crystal	space group	system	theory	remark	result	expt.
Co5Pt2	C2/m	-	MACE-MPA-0 (machine-learned potential)	-	average volume per atom 12.5 Å³ per atom	-
BaAs3	P21/c	(010) surface, 3.9 Å film	EV93	-	WF 3.51 eV	-
LaH2Cl	R-3m	-	r2SCAN+D3(BJ)	-	electron effective mass 2.57 m_e	-
LaBSiO5	P31	neutral Cu interstitial, 24-atom cell	PBEsol	-	total spin moment m_s of the cell 1 Bohr magnetons	-
Ir2USi2(100) surface	P4/nmm	4.1 Å film	r²SCAN	not the ground state; doubtful	WF 3.46 eV	-
HfRe3S4Te4	R3m	neutral Te-on-Re antisite, 24-atom cell	optB86b-vdW	-	N(E) within ~0.4 eV of E_F 0.471 states/eV per atom	-
15R-ZnS(11-20) surface	-	7.6 Å film	r²SCAN	-	E_vac − E_VBM 6.41 eV	ZnS (phase not stated): ionisation energy = 7.6 eV
GaCuZr	P-6m2	neutral Zr vacancy (site 1 of 2), 36-atom cell	HSE06	-	N(E) within ~0.4 eV of E_F 0.406 states/eV per atom	-
GaAl3C3	Pm	-	PBEsol	doubtful: it relaxed to a cell whose proportions differ from the given one's by over 8%	directionally averaged hole effective mass (harmonic mean) 0.620 m_e; median optical excitation energy 5.373 eV; energy of mixing ΔE_mix (reference states: Al4C3 and Ga4C3, both in space group R-3m) 5.402 meV/atom	-
SnMg2GeN4	Pc	-	PBEsol	-	calculated largest spacing between adjacent energy levels near the Fermi level 1.797 eV; calculated highest occupied to lowest unoccupied eigenvalue gap 1.797 eV	-
FeN2(010) surface	Pnnm	4.6 Å film	PBEsol	-	net spin moment 0.35 μB per atom	-
MoWS3Se	Imm2	Mo-site Bi (site 1 of 2), 1 in 4	LDA	doubtful	total spin moment m_s of the cell 0.084 Bohr magnetons; maximum spin magnetic moment on a single atom 0.021 Bohr magnetons	-
Ti5ZrC6(010) surface	C2/m	4.6 Å film	HISS	-	WF 4.24 eV	-
Ga2Ni2Ca	I4/mmm	neutral Ga vacancy, 25-atom cell	PBEsol	-	N(E) within ~0.4 eV of E_F 0.606 states/eV per atom	-
AlB2-type YB2	P6/mmm	Ca substituting for Y, 1 in 8	r²SCAN	-	N(E) within ~0.4 eV of E_F 0.292 states/eV per atom	-
Al2Au2MgBa	P-3m1	-	mBEEF	-	N(E) within ~0.2 eV of E_F 0.366 states/eV per atom	-
SrO3(010) surface	Aea2	12.9 Å film	sX-LDA	-	calculated band-gap energy 4.52 eV	-
Al3CuNi	P3m1	Ni-site Fe, 25% Fe	LDA	-	N(E) within ~0.4 eV of E_F 0.272 states/eV per atom	-
Ag3Pt(11-20) surface	R-3m	8.4 Å film	r2SCAN+SOC	doubtful	N(E) within ~0.2 eV of E_F 0.392 states/eV per atom	-
TaLi8O6	R-3	-	r²SCAN	-	N(E) within ~0.4 eV of E_F 0.343 states/eV per atom	-
Sr4Rh2Au2CN	I4/mmm	-	LDA	-	N(E) within ~0.4 eV of E_F 0.326 states/eV per atom	-
CaSnS2	P4/nmm	Ge substituting for Sn, 1 in 8	r²SCAN	-	ΔE_sub 0.63 eV	-
TaBiBa2O6	R-3	Bi-site Mg, 1 in 4	r²SCAN	-	length of lattice vector a 5.995 Å; cell length c 14.60 Å; average distance from the dopant site to its 6 nearest neighbors 2.219 Å; atomic volume change ΔΩ/Ω_0 -3.979 %	-
InNi2O4	I41/amd	O-site H, 1 in 16	HSE06	-	DOS spin polarization near E_F 100 %; total spin moment m_s of the cell 13 Bohr magnetons; maximum spin magnetic moment on a single atom 1.669 Bohr magnetons	-